Calculated properties

MoSeTe (space group P6₃mc); GLLB-SC; calculated energy gap: 0.91 eV
Cl₂K₅N (space group P4/mmm); PBE; volumetric mass density: 1.793 g cm⁻³; nearest-neighbor distance averaged over all atoms: 3.099 Å; lattice parameter a: 4.810 Å; unit-cell parameter c: 11.23 Å; average nearest-neighbor distance at the 9-coordinate Cl site: 3.567 Å
lead sulfide (PbS) (space group Fm3̄m), on the lattice of PbSe; PBEsol; nearest-neighbor distance averaged over all atoms: 3.047 Å; average nearest-neighbor distance at the 6-coordinate S site: 3.047 Å
lithium carbide (LiC) (space group Immm), +3% biaxial strain in the (010) plane; GLLB-SC (remark: doubtful: the differences between the cells may be largely numerical noise or rounding); average electron effective mass: 0.74 m_0